First-principles data

| compound | space group | system | method | ionization potential [eV] |
|---|---|---|---|---|
| SrVO3 | P21/m | (010) surface, 5.9 Å film | HSEsol | 4.65 |